Computed values

## Pd2PtSn2 [Cmc2_1], (100)-oriented surface, thickness t = 8.6 Å
DFT-LDA results
electronic density of states near the Fermi level (within about 0.2 eV): 0.512 states/eV per atom

## GdPt2Si2 [P4/nmm], (100) surface, 6.3 Å film
DFT (r2SCAN) results
remark: doubtful: it includes the strain energy of another functional's geometry
surface energy γ: 1.47 J/m2

## Zr3Au2Al [Fd-3m], Cu dopant on an Au site (Cu_Au), sublattice concentration 1/8
WC results
remark: doubtful: it includes the strain energy of another functional's geometry
substitution energy E_sub: 0.72 eV

## V2Cl3Br3 [P-62m]
rev-vdW-DF2 results
enthalpy of formation: -1.27 eV/atom

## Au6Ag2Ge [Cmmm]
hybrid DFT (HSE06) results
electronic density of states near the Fermi level (within about 0.2 eV): 0.263 states/eV per atom

## Ti2TaCo8Al [Pmm2], Nb dopant on a Ti site (Nb_Ti) (next to 2 Al, 12 Co and 2 Ti), sublattice concentration 1/4
DFT (PBEsol) results
electronic density of states near the Fermi level (within about 0.4 eV): 1.366 states/eV per atom
spin polarization near the Fermi level: -12.02 %
net spin magnetisation per cell: 4.463 μ_B
maximum spin magnetic moment on a single atom: 0.345 μ_B

## NiGaO3, (001)-oriented slab, thickness ≈ 9 Å, indexed as {0001} in the underlying hexagonal cell, In substituted for the outermost Ga
hybrid DFT (HSE06) results
theoretical bandgap energy: 1.78 eV

## TiNbO4, (110)-oriented slab, ~7 Å slab cut parallel to {100} of the tetragonal parent structure, with S occupying the outermost O sites
DFT (PBEsol) results
electronic density of states near the Fermi level (within about 0.2 eV): 0.475 states/eV per atom

## Hg3SSe2 [Cmc2_1]
PET-OMat-S+D3(BJ) (machine-learned potential) results
enthalpy of formation: -0.16 eV/atom

## CaFeSn3 [I4mm]
DFT (PBEsol) results
elastic stiffness constant C13: 51.42 GPa
elastic stiffness constant C33: 87.95 GPa
elastic stiffness constant C44: 12.31 GPa
maximum spin magnetic moment on a single atom: 1.232 μ_B
ν_VRH: 0.370
longitudinal sound velocity v_l (polycrystalline): 3.662 km s⁻¹

## RaGa2Br6 [R3]
r2SCAN+D3(BJ) results
remark: doubtful
harmonic average of the effective mass of holes over crystal directions: 2.350 m_0

## alpha-GeS, 2D slab, 2L
rev-vdW-DF2 results
cleavage energy: 0.50 J/m2

## CdZn3S2Se2 [R3m], neutral missing Se atom (v_Se) (next to 1 Cd and 3 Zn), 32-atom cell, μ_i = μ_i(pure element)
r2SCAN+D4 results
E_form: 3.72 eV

## Si8CGe7 [Pm], Sn dopant on a Si site (Sn_Si) (site 3 of 8), sublattice concentration 1/16
DFT (r2SCAN) results
substitution energy E_sub: 0.90 eV

## TiPt5 [Cmmm], (100)-oriented surface, thickness t = 7.7 Å
DFT (PBEsol) results
work function Φ: 5.22 eV

## Sc3HfO [Cm]
DFT (PBEsol) results
enthalpy of formation: -1.21 eV/atom

## LaCoPoO6 [P312], (11-20)-oriented surface, thickness t = 5.2 Å
vdW-DF2 results
theoretical bandgap energy: 0.40 eV

## Hf2TiS5Se [Cm]
SCAN+rVV10 results
average volume per atom: 21.7 Å³/atom

## Pt4CuGa [C2/m], (100) surface, 11.0 Å film
DFT (r2SCAN) results
mean nearest-neighbor separation: 2.594 Å
geometric slab thickness excluding atomic radii: 8.897 Å
minimum interatomic distance: 2.564 Å

## HfPd4Au4 [I4/mmm]
DFT (PBEsol) results
average volume per atom: 16.2 Å³/atom

## VIrGa [P-62m], (10-10) surface, 18.6 Å film
HISS results
remark: doubtful: the cells may be in different spin or electronic states, so their differences needn't come from the stated change
electronic density of states near the Fermi level (within about 0.2 eV): 0.356 states/eV per atom

## ZnHfN2 [I-42d], neutral missing N atom (v_N), 32-atom simulation cell
BEEF-vdW results
net spin magnetisation per cell: 0.999 μ_B
maximum spin magnetic moment on a single atom: 0.129 μ_B

## Ga2GeO5 [Pnnm], Fe dopant on a Ge site (Fe_Ge), sublattice concentration 1/4
DFT (r2SCAN) results
length of lattice vector a: 8.088 Å
unit-cell parameter b: 8.299 Å
c lattice constant: 5.871 Å
average distance from the dopant site to its 4 nearest neighbors: 1.783 Å
relative change in volume per atom: 0.249 %

## MnCu2Ge [Cmcm]
SevenNet-0 (machine-learned potential) results
isotropic aggregate V_S: 1.580 km s⁻¹
θ_D from the mean sound velocity: 227.4 K

## Pb7S3Se4 [C2/m], (100)-oriented surface, thickness t = 8.6 Å
PET-OMAD-S (machine-learned potential) results
surface energy γ: 0.45 J/m2

## Ba2GeBi2 [C2/m]
DFT (PBEsol) results
remark: without LO-TO splitting
highest phonon wavenumber at q = 0 (without LO–TO splitting): 171 cm-1

## MnAl [P4/mmm], (101)-oriented surface, thickness t = 10.7 Å
PBEsol+DMFT results
theoretical bandgap energy: 0.00 eV

## SrCa2Ir [Cmcm], (001)-oriented surface, thickness t = 4.6 Å
DFT (PBEsol) results
work function Φ: 2.71 eV

## MgZrPd [P31m], Hf substituting for Zr, 1 in 9
DFT (PBEsol) results
electronic density of states near the Fermi level (within about 0.4 eV): 0.849 states/eV per atom

## Mg9In2Al [P4/mmm], Cd dopant on a Mg site (Cd_Mg) (site 1 of 4), sublattice concentration 1/36
DFT (r2SCAN) results
electronic density of states near the Fermi level (within about 0.4 eV): 0.372 states/eV per atom

## Na3GaI4 [I4/mmm], (100)-oriented surface, thickness t = 6.4 Å
hybrid DFT (HSE06) results
EA: 1.98 eV

## NbRhNi [Amm2], (100) surface, 13.5 Å film
hybrid DFT (HSE06) results
electronic density of states near the Fermi level (within about 0.2 eV): 0.396 states/eV per atom